formula	space group	system	functional	remark	volume [Å³/atom]
Be₂SrBa₃As₄	Cm, #8	-	DFT-PBEsol	-	28.4
ZnHg₄S₄Te	Imm2, #44	-	r²SCANh	-	26.1
Na₂Y₂S₂TeSe	Amm2, #38	-	DFT-HSE06	-	25.0
MgCdZn3S5	R3m	-1% uniaxial strain along [1-100]	MACE-MPA-0 (machine-learned potential)	-	21.9
Zn₆Te₅S	Cm, #8	(001)-plane biaxial strain: +2%	HSE06+D3(BJ)	-	26.1
Li₂NaS₉	Imm2, #44	-	MACE-MPA-0 (machine-learned potential)	doubtful: it relaxed to a cell whose proportions differ from the given one's by over 8%	22.1
Zn₂CdSe₂Te	P3m1, #156	-	DFT-r2SCAN	-	26.6
Ti₂TaZrSi₄	Pm, #6	-	r²SCAN+SOC	-	15.6
CsNa2As	R3m	-	MACE-MPA-0 (machine-learned potential)	-	37.2
AlFeMn	Fmm2, #42	-	DFT-PBEsol	-	11.1
TiHfCSb	P6̄m2, #187	-	DFT-PBEsol	-	15.7
Cs₂SeF₂Cl₄	I4/mmm, #139	+0.75% [110] uniaxial strain	r²SCAN+SOC	-	29.2
Zn₅S₂Se₃	R3̄m, #166	-	DFT-HSE06	-	17.9
Ta₆CSb	R3̄, #148	-	DFT-PBEsol	-	16.7
Al₃NPAs	Imm2, #44	under 5 GPa	PET-MAD-S 1.6 (machine-learned potential)	-	16.4
Co₃Fe₆SiGe₂	C2/m, #12	-	HSE12s	-	13.4
IBrCl₂	P1̄, #2	under 8 GPa	HSE06+D3	-	24.1
Sc₂PBi	P6₃/mmc, #194	under 1.5 GPa	DFT-HSE06	-	22.1
Gd3ScO	Pm-3m	at 1.5 GPa	AM05+U	not the ground state	22.6
Ag₂ThSr₂S₅	C2/m, #12	-	DFT-HSE06	-	24.5
NiIrV₆	Pm3̄, #200	-	DFT (LDA)	-	12.4
AlBNP	Pmm2, #25	-	DFT-PBEsol	-	11.1
Co₂LaBGe	I4mm, #107	-	SOGGA	-	14.6
Al₂In₂N₃As	Pm, #6	-	r²SCAN+SOC	-	15.3